At the r²SCAN level, NaRh$_{5}$P$_{3}$ (sodium rhodium phosphide) in Cmcm, orthorhombic shows a net moment of 0.00 μB/atom. According to r2SCANh, Ti$_{7}$LaBa$_{31}$BN$_{32}$ in P1, triclinic has a density of 5.68 g/cm³ and an energy above competing phases of 87 meV/atom. According to r²SCAN, the (001) surface of Pd$_{7}$Se$_{6}$ (palladium selenide) in P4/mmm, tetragonal has an adsorption energy of whole CH4 in r2SCAN of -0.39 eV. According to r²SCAN, Ru$_{3}$B (ruthenium boride) in P-3m1, trigonal has a shear modulus of 171 GPa and a Young's modulus of 435 GPa. At the r²SCAN level, PbGeO$_{4}$ in I4$_{1}$/a, tetragonal shows a shear modulus of 48 GPa and a Young's modulus of 132 GPa. According to r²SCAN, CsCl-type LiPd in Pm-3m has a shear modulus of 32 GPa and a Young's modulus of 84 GPa. At the r²SCAN level, Mo$_{6}$BiY$_{11}$Ba$_{18}$O$_{54}$ in P-1, triclinic shows a net moment of 0.00 μB/atom. According to HSE, CuNiF6 in P-1 has a density of 4.40 g/cm³. At the the study of doping limits (r2SCAN, against HSE06's band edges) level, CuAlO$_{2}$ (copper aluminum oxide) in Pna2$_{1}$, orthorhombic shows a n-type doping limit below the conduction-band bottom of 1.15 eV and a p-type doping limit above the valence-band top of -0.16 eV. At the r²SCAN level, MgAs$_{2}$N$_{4}$ in R-3, rhombohedral shows a bulk modulus of 153 GPa. At the r²SCAN level, TiMn$_{2}$Co$_{4}$Sb$_{3}$ (titanium manganese cobalt antimonide) in P3m1, trigonal shows an energy of formation of -0.28 eV/atom. According to r²SCAN, ordered Sn$_{0.75}$Ge$_{1.25}$S$_{3}$ in P2$_{1}$, monoclinic has an energy of formation of -0.42 eV/atom. At the r²SCAN level, the (110) surface of Ga$_{2}$BAs$_{3}$ in Cmc2$_{1}$, orthorhombic shows an ionization energy of 5.37 eV. At the r²SCAN level, Hf2RePt in Fm-3m shows a bulk modulus of 207 GPa. At the r²SCAN level, Cu$_{3}$As (tricopper arsenide) in Cmcm, orthorhombic shows an energy of formation of 0.10 eV/atom. In the lab, Cu3As (phase not stated) shows a formation enthalpy of -11.715 kJ/mol (298.15 K). At the r²SCAN level, Ca5La2O8 in Immm shows a bulk modulus of 96 GPa.